r2SCAN+rVV10 run on bare Ru(0001) surface, trimethylamine adsorbed, 1.01 nm² cell finished: shortest distance from the molecule's N to the surface's Ru = 2.28 angstrom, Q_Bader(adsorbate) = 0.07 e